Computed values

According to r2SCAN, Ca2GaSnN (P21/m) has an electrons per atom (filled shells, Ga 4s) of 1.1, a band centre from the Fermi level (filled shells, Ga 4s) of -7.57 eV, an electrons per atom (filled shells, Ga 4p) of 2.0, a band centre from the Fermi level (filled shells, Ga 4p) of -3.87 eV, an electrons per atom (filled shells, Sn 5s) of 1.4 and a band centre from the Fermi level (filled shells, Sn 5s) of -7.46 eV. At the r²SCAN+rVV10 level, TlAgTe3 (C2/c) shows an electrons per atom (filled shells, Tl 6s) of 1.9, a band centre from the valence band top (filled shells, Tl 6s) of -5.19 eV, an electrons per atom (filled shells, Tl 6p) of 1.2, an electrons per atom (filled shells, Ag 4d) of 9.8, a band centre from the valence band top (filled shells, Ag 4d) of -4.39 eV and an electrons per atom (filled shells, Te 5s) of 1.9. According to r2SCAN, SrO2 (C2/c, no. 15) has an electrons per atom (filled shells, O 2p) of 4.7 and a band centre from the valence band top (filled shells, O 2p) of -2.83 eV. According to r2SCAN, Sc3Zn7Ga4 (C2/m) has an electrons per atom (filled shells, Sc 3d) of 2.1, a band centre from the Fermi level (filled shells, Sc 3d) of -1.93 eV, an electrons per atom (filled shells, Zn 3d) of 9.9, a band centre from the Fermi level (filled shells, Zn 3d) of -7.84 eV, an electrons per atom (filled shells, Ga 4s) of 1.4 and a band centre from the Fermi level (filled shells, Ga 4s) of -7.02 eV. At the r2SCAN level, Ni2IrPt (P4/mmm, no. 123) shows an electrons per atom (filled shells, Ni 3d) of 8.7, a band centre from the Fermi level (filled shells, Ni 3d) of -2.28 eV, an electrons per atom (filled shells, Ir 5d) of 8.0, a band centre from the Fermi level (filled shells, Ir 5d) of -3.66 eV, an electrons per atom (filled shells, Pt 5d) of 9.0 and a band centre from the Fermi level (filled shells, Pt 5d) of -3.77 eV. According to r2SCAN, Ba4Cu3Zn (Pmm2) has an electrons per atom (filled shells, Ba 5p) of 6.0, a band centre from the Fermi level (filled shells, Ba 5p) of -14.38 eV, an electrons per atom (filled shells, Cu 3d) of 9.9, a band centre from the Fermi level (filled shells, Cu 3d) of -2.94 eV, an electrons per atom (filled shells, Zn 3d) of 10 and a band centre from the Fermi level (filled shells, Zn 3d) of -7.43 eV. According to r²SCAN+rVV10, C16H12Cd3N2O16 (P-1, no. 2) has an electrons per atom (filled shells, N 2p) of 3.6, a band centre from the valence band top (filled shells, N 2p) of -4.17 eV, an electrons per atom (filled shells, H 1s) of 0.5, a band centre from the valence band top (filled shells, H 1s) of -6.08 eV, an electrons per atom (filled shells, Cd 4d) of 10 and a band centre from the valence band top (filled shells, Cd 4d) of -5.79 eV. According to r²SCAN+rVV10, Mg(XeF2)2(AsF6)2 (Pbam, no. 55) has an electrons per atom (filled shells, As 4s) of 0.6, a band centre from the valence band top (filled shells, As 4s) of -9.60 eV, an electrons per atom (filled shells, As 4p) of 0.9, a band centre from the valence band top (filled shells, As 4p) of -5.80 eV, an electrons per atom (filled shells, Xe 5p) of 4.6 and a band centre from the valence band top (filled shells, Xe 5p) of -1.85 eV.